Simulation summary

O in place of one Si atom 0.6 Å below the Si-terminated hexagonal MoSi2(10-11) surface, off-site relaxation of O
functional: rev-vdW-DF2
remark: metastable, as the impurity lies lower away from the site
z(O) − z(top atoms of clean surface): 0.30 angstrom
O displacement from the ideal lattice site: 2.28 angstrom
closest oxygen–silicon contact distance: 1.71 angstrom
O Bader charge: -1.57 e
maximum host-atom displacement: 0.27 angstrom

O_Ta defect 3.3 Å beneath the Si-terminated (10-12) surface of TaSi2, off-site relaxation of O
functional: rev-vdW-DF2
z(O) − z(top atoms of clean surface): -2.25 angstrom
O displacement from the ideal lattice site: 1.41 angstrom
closest oxygen–silicon contact distance: 1.78 angstrom
O Bader charge: -1.68 e
maximum host-atom displacement: 0.35 angstrom

oxygen incorporated at one Si lattice site 4.1 Å beneath the NbSi2(10-12) surface (Si-terminated), off-site relaxation of O
functional: rev-vdW-DF2
z(O) − z(top atoms of clean surface): -3.16 angstrom
O displacement from the ideal lattice site: 1.24 angstrom
closest oxygen–silicon contact distance: 1.79 angstrom
closest oxygen–niobium contact distance: 2.02 angstrom
O Bader charge: -1.37 e
maximum host-atom displacement: 0.21 angstrom

single O dopant replacing a host atom 4.4 Å under the Ru(10-11) surface, off-site relaxation of O
functional: rev-vdW-DF2
z(O) − z(top atoms of clean surface): -3.88 angstrom
O displacement from the ideal lattice site: 0.99 angstrom
closest oxygen–ruthenium contact distance: 1.98 angstrom
O Bader charge: -0.83 e
maximum host-atom displacement: 0.07 angstrom

substitutional O at the Ir site 4.4 Å below the Al/Ir-terminated IrAl(110) surface, off-site relaxation of O
functional: rev-vdW-DF2
z(O) − z(top atoms of clean surface): -4.40 angstrom
O displacement from the ideal lattice site: 1.16 angstrom
closest oxygen–aluminum contact distance: 2.02 angstrom
closest oxygen–iridium contact distance: 2.13 angstrom
O Bader charge: -1.57 e
maximum host-atom displacement: 0.29 angstrom

O in-diffusion saddle point for the mixed Al–Co termination of CoAl(110), 7 O adatoms per cell (10.3 per nm²), the least tightly bound one between its lowest-energy adsorbed and absorbed (up to 2.15 Å deep) states, the rest staying on the surface
functional: rev-vdW-DF2
remark: magnetic, but relaxed without spin
z(O) − z(top atoms of clean surface): 0.45 angstrom
closest oxygen–cobalt contact distance: 1.78 angstrom
closest oxygen–aluminum contact distance: 1.79 angstrom
nearest-neighbor O–O distance between this atom and the rest of the layer: 2.38 angstrom
O Bader charge: -1.39 e

O in place of one Si atom 4.4 Å below the Si-terminated C54-TiSi2(111) surface, axes a < b < c, O relaxes off the site
functional: rev-vdW-DF2
remark: the clean surface is partly reconstructed
z(O) − z(top atoms of clean surface): -5.34 angstrom
O displacement from the ideal lattice site: 1.29 angstrom
closest oxygen–silicon contact distance: 1.76 angstrom
closest oxygen–titanium contact distance: 1.94 angstrom
O Bader charge: -1.43 e
maximum host-atom displacement: 0.20 angstrom

interstitially dissolved O in the subsurface region of NiAl(110) terminated by Al and Ni, O coverage 10.0 atoms/nm² (7 per cell), most weakly bound atom at its most stable subsurface site within 2.15 Å of the surface, the rest staying adsorbed
functional: rev-vdW-DF2
z(O) − z(top atoms of clean surface): -0.88 angstrom
closest oxygen–aluminum contact distance: 1.82 angstrom
closest oxygen–nickel contact distance: 2.11 angstrom
nearest-neighbor O–O distance between this atom and the rest of the layer: 2.60 angstrom
O Bader charge: -1.44 e

O adsorbed on W(110), O at its most stable site, 1.8 atoms/nm²
functional: rev-vdW-DF2
z(O) − z(top atoms of clean surface): 1.23 angstrom
closest oxygen–tungsten contact distance: 2.06 angstrom
O Bader charge: -1.10 e

subsurface interstitial O under the Cu(111) surface, the most weakly bound atom of an adsorbed layer of 5.9 O atoms/nm² (3 per cell), with the others left on the surface, most stable site up to 2.15 Å deep
functional: rev-vdW-DF2
remark: a host atom moved far off its site
z(O) − z(top atoms of clean surface): -0.63 angstrom
closest oxygen–copper contact distance: 1.96 angstrom
nearest-neighbor O–O distance between this atom and the rest of the layer: 2.80 angstrom
O Bader charge: -1.02 e

atomic O on the Al/Rh-terminated RhAl(110) surface, the most weakly bound atom of an adsorbed layer of 10.6 O atoms/nm² (8 per cell), with the others left on the surface, most stable site
functional: rev-vdW-DF2
remark: the layer reconstructs the surface, and other reconstructions may be lower
z(O) − z(top atoms of clean surface): 0.93 angstrom
closest oxygen–aluminum contact distance: 1.78 angstrom
nearest-neighbor O–O distance between this atom and the rest of the layer: 2.87 angstrom
O Bader charge: -1.45 e

atomic O on the stepped Ir(211) surface, the most weakly bound atom of an adsorbed layer of 9.6 O atoms/nm² (7 per cell), with the others left on the surface, most stable site
functional: rev-vdW-DF2
z(O) − z(top atoms of clean surface): 0.89 angstrom
closest oxygen–iridium contact distance: 2.03 angstrom
nearest-neighbor O–O distance between this atom and the rest of the layer: 2.99 angstrom
O Bader charge: -0.67 e